Simulation summary

Ba4Sn2Bi5 intermetallic in P2/m
functional: r2SCAN+rVV10
average Ba Bader charge: 1.25 e
average Sn Bader charge: -0.69 e
average Bi Bader charge: -0.72 e

potassium gallium telluride K3GaTe3 in P21/c
functional: r2SCAN+rVV10
average K Bader charge: 0.80 e
average Ga Bader charge: 0.68 e
average Te Bader charge: -1.02 e

C12H12HgN6O8 in P-1
functional: r2SCAN+rVV10
average Hg Bader charge: 1.11 e
average C Bader charge: 0.43 e
average O Bader charge: -0.73 e
average N Bader charge: -0.58 e
average H Bader charge: 0.25 e

DyPt4In intermetallic in F-43m
functional: r²SCAN
average Dy Bader charge: 1.76 e
average Pt Bader charge: -0.62 e
average In Bader charge: 0.70 e

CaNiZn intermetallic in P63/mmc
functional: r²SCAN
average Ca Bader charge: 1.37 e
average Ni Bader charge: -0.89 e
average Zn Bader charge: -0.47 e

rubidium indium tin bromide RbIn2SnBr5 in Cmc21
functional: r2SCAN+rVV10
average Rb Bader charge: 0.85 e
average In Bader charge: 0.72 e
average Sn Bader charge: 1.18 e
average Br Bader charge: -0.69 e

CeN in Fm-3m
functional: r²SCAN
average Ce Bader charge: 1.76 e
average N Bader charge: -1.76 e

Sc5HfPd6 in Immm
functional: r²SCAN
average Sc Bader charge: 1.60 e
average Hf Bader charge: 1.66 e
average Pd Bader charge: -1.61 e